Calculated properties

GW (G₀W₀@r²SCAN) run on Ge1 In1 Te3 (space group R-3, #148), start: r²SCAN finished: theoretical electronic band gap = 1.25 eV